When Ag1 Ba1 Mg1 Sn2 in No. 119 is calculated with r²SCAN, the n(Sn 5p) per atom summed over filled states is 3.7 and the occupied Sn 5p band center relative to the Fermi level is -2.12 eV.
When Na2 S2 Se1 Zr1 in No. 12 is calculated with r²SCAN, the n(Zr 4d) per atom summed over filled states is 2.5, the n(Se 4p) per atom summed over filled states is 5.0, the VBM-referenced center of mass of the occupied Se 4p partial DOS is -1.54 eV, the n(S 3p) per atom summed over filled states is 4.9 and the VBM-referenced center of mass of the occupied S 3p partial DOS is -2.04 eV.
When Pt3 Rh4 V1 in No. 139 is calculated with r²SCAN, the n(V 3d) per atom summed over filled states is 3.7, the occupied V 3d band center relative to the Fermi level is -2.58 eV, the n(Rh 4d) per atom summed over filled states is 8.2, the occupied Rh 4d band center relative to the Fermi level is -2.97 eV, the n(Pt 5d) per atom summed over filled states is 8.8 and the occupied Pt 5d band center relative to the Fermi level is -3.94 eV.
When Br2 Hg1 I1 K1 in No. 11 is calculated with r2SCAN+rVV10, the n(K 3p) per atom summed over filled states is 6.0, the VBM-referenced center of mass of the occupied K 3p partial DOS is -12.58 eV, the n(Hg 5d) per atom summed over filled states is 10, the VBM-referenced center of mass of the occupied Hg 5d partial DOS is -5.69 eV, the n(I 5p) per atom summed over filled states is 5.5 and the VBM-referenced center of mass of the occupied I 5p partial DOS is -1.14 eV.
We ran r²SCAN on I1 Na1 O6 V1 in No. 149 and found that its n(V 3d) per atom summed over filled states is 2.9, its VBM-referenced center of mass of the occupied V 3d partial DOS is -3.70 eV, its n(I 5p) per atom summed over filled states is 1.4, its VBM-referenced center of mass of the occupied I 5p partial DOS is -7.71 eV, its n(O 2p) per atom summed over filled states is 4.8 and its VBM-referenced center of mass of the occupied O 2p partial DOS is -3.95 eV.
We ran r²SCAN on PdAg in I41/amd and found that its n(Pd 4d) per atom summed over filled states is 9.5, its occupied Pd 4d band center relative to the Fermi level is -2.03 eV, its n(Ag 4d) per atom summed over filled states is 9.8 and its occupied Ag 4d band center relative to the Fermi level is -4.33 eV.
When Ir1 Nb1 O6 Sr2 in No. 11 is calculated with r²SCAN, the n(Ir 5d) per atom summed over filled states is 7.0, the VBM-referenced center of mass of the occupied Ir 5d partial DOS is -3.15 eV, the n(Nb 4d) per atom summed over filled states is 2.7, the VBM-referenced center of mass of the occupied Nb 4d partial DOS is -6.21 eV, the n(O 2p) per atom summed over filled states is 5.0 and the VBM-referenced center of mass of the occupied O 2p partial DOS is -4.94 eV.
We ran r2SCAN+rVV10 on O1 Sn1 Sr1 Te1 in No. 57 and found that its n(Te 5s) per atom summed over filled states is 1.8, its VBM-referenced center of mass of the occupied Te 5s partial DOS is -10.01 eV, its n(Te 5p) per atom summed over filled states is 5.0 and its VBM-referenced center of mass of the occupied Te 5p partial DOS is -1.27 eV.
We ran r²SCAN on In1 Mn8 Ti3 in No. 8 and found that its n(Ti 3d) per atom summed over filled states is 2.9, its occupied Ti 3d band center relative to the Fermi level is -1.44 eV, its n(Mn 3d) per atom summed over filled states is 5.7, its occupied Mn 3d band center relative to the Fermi level is -2.85 eV, its n(In 5s) per atom summed over filled states is 1.3 and its occupied In 5s band center relative to the Fermi level is -6.50 eV.
We ran r2SCAN+rVV10 on Co1 La3 Te1 in No. 176 and found that its n(Te 5s) per atom summed over filled states is 1.6, its occupied Te 5s band center relative to the Fermi level is -12.27 eV, its n(Te 5p) per atom summed over filled states is 4.2 and its occupied Te 5p band center relative to the Fermi level is -4.20 eV.
We ran r2SCAN+rVV10 on Sr3Te2Se in Immm and found that its n(Te 5s) per atom summed over filled states is 1.8, its VBM-referenced center of mass of the occupied Te 5s partial DOS is -9.73 eV, its n(Te 5p) per atom summed over filled states is 5.4, its VBM-referenced center of mass of the occupied Te 5p partial DOS is -1.29 eV, its n(Se 4p) per atom summed over filled states is 5.4 and its VBM-referenced center of mass of the occupied Se 4p partial DOS is -1.58 eV.
When Ag4 Al5 La2 in No. 71 is calculated with r²SCAN, the n(La 5d) per atom summed over filled states is 2.3, the occupied La 5d band center relative to the Fermi level is -2.28 eV, the n(La 4f) per atom summed over filled states is 0.1, the occupied La 4f band center relative to the Fermi level is -2.02 eV, the n(Ag 4d) per atom summed over filled states is 9.7 and the occupied Ag 4d band center relative to the Fermi level is -5.68 eV.
We ran r2SCAN+rVV10 on Pb4SnSe5 in R-3m and found that its n(Se 4p) per atom summed over filled states is 4.6 and its VBM-referenced center of mass of the occupied Se 4p partial DOS is -2.82 eV.
When Cs1 F12 K2 Mo3 in No. 166 is calculated with r2SCAN+U, the n(F 2p) per atom summed over filled states is 5.7 and the VBM-referenced center of mass of the occupied F 2p partial DOS is -4.43 eV.
We ran r²SCAN on Li2BaSiS4 in I-42m and found that its n(Ba 5p) per atom summed over filled states is 6.0, its VBM-referenced center of mass of the occupied Ba 5p partial DOS is -11.76 eV, its n(Si 3p) per atom summed over filled states is 2.2, its n(S 3p) per atom summed over filled states is 5.0 and its VBM-referenced center of mass of the occupied S 3p partial DOS is -1.83 eV.
When C3H7NO4 in No. 33 is calculated with r2SCAN+rVV10, the n(C 2p) per atom summed over filled states is 2.8, the VBM-referenced center of mass of the occupied C 2p partial DOS is -4.85 eV, the n(H 1s) per atom summed over filled states is 0.6, the VBM-referenced center of mass of the occupied H 1s partial DOS is -5.27 eV, the n(O 2p) per atom summed over filled states is 4.6 and the VBM-referenced center of mass of the occupied O 2p partial DOS is -3.10 eV.
We ran r2SCAN+rVV10 on Pb2(HF2)F3 in Cmcm and found that its n(F 2p) per atom summed over filled states is 5.6 and its VBM-referenced center of mass of the occupied F 2p partial DOS is -2.96 eV.
When Al2 Ba1 Zn9 in No. 141 is calculated with r²SCAN, the n(Ba 5p) per atom summed over filled states is 6.0, the occupied Ba 5p band center relative to the Fermi level is -13.52 eV, the n(Zn 3d) per atom summed over filled states is 10, the occupied Zn 3d band center relative to the Fermi level is -7.84 eV, the n(Al 3p) per atom summed over filled states is 3.6 and the occupied Al 3p band center relative to the Fermi level is -3.72 eV.
We ran r2SCAN+rVV10 on Y6PdTe2 in P-62m and found that its n(Te 5p) per atom summed over filled states is 4.4 and its occupied Te 5p band center relative to the Fermi level is -4.37 eV.
We ran r²SCAN on Cr1 N4 Sr3 in No. 31 and found that its n(Cr 3d) per atom summed over filled states is 4.2, its VBM-referenced center of mass of the occupied Cr 3d partial DOS is -3.21 eV, its n(N 2p) per atom summed over filled states is 4.4 and its VBM-referenced center of mass of the occupied N 2p partial DOS is -1.94 eV.
When Mn5 Ni1 O24 P6 in No. 146 is calculated with r2SCAN+U, the n(O 2p) per atom summed over filled states is 5.0 and the VBM-referenced center of mass of the occupied O 2p partial DOS is -3.71 eV.
We ran r²SCAN on As5 La3 Sc1 in No. 193 and found that its n(La 5d) per atom summed over filled states is 2.0, its n(La 4f) per atom summed over filled states is 0.2, its occupied La 4f band center relative to the Fermi level is -1.27 eV, its n(Sc 3d) per atom summed over filled states is 1.8, its n(As 4s) per atom summed over filled states is 1.6 and its occupied As 4s band center relative to the Fermi level is -10.04 eV.
When La6AsO12 in R-3 is calculated with r²SCAN, the n(As 4p) per atom summed over filled states is 1.2, the occupied As 4p band center relative to the Fermi level is -4.51 eV, the n(O 2p) per atom summed over filled states is 4.8 and the occupied O 2p band center relative to the Fermi level is -1.47 eV.
We ran r²SCAN on Ge3 La4 Ni1 in No. 25 and found that its n(La 5d) per atom summed over filled states is 2.2, its occupied La 5d band center relative to the Fermi level is -1.76 eV, its n(La 4f) per atom summed over filled states is 0.1, its occupied La 4f band center relative to the Fermi level is -1.39 eV, its n(Ni 3d) per atom summed over filled states is 8.9 and its occupied Ni 3d band center relative to the Fermi level is -1.66 eV.